At the r2SCAN + one-dimensional multiphonon theory with HSE06 coupling level, a defect pair of Si incorporated on the Hf sublattice and Nb incorporated on the Hf sublattice in m-hafnium(IV) oxide (total magnetic moment 1 μB for q = -2 and 2 μB for q = -3) (remark: may be a broken-symmetry spin state; the pair isn't bound at some charges; such values missed their lab check badly, and real capture can be far faster) shows an electron capture cross-section σ_n at room temperature via direct multiphonon emission, defect charge q = -2 before capture of 3.2e-21 cm².
At the r2SCAN + one-dimensional multiphonon theory with HSE06 coupling level, a defect pair of Mg incorporated on the Si sublattice and Ge incorporated on the Si sublattice in 4H-carborundum (space group P6₃mc) (at the h site of Si and the k site of Si, spin moment 1 μB in charge state -1 and 0 μB in charge state -2) (remark: the pair isn't bound at some charges; other routes probably dominate; such values missed their lab check badly, and real capture can be far faster) shows an electron capture cross-section σ_n at room temperature via direct multiphonon emission, defect charge q = -1 before capture of 1.5e-24 cm².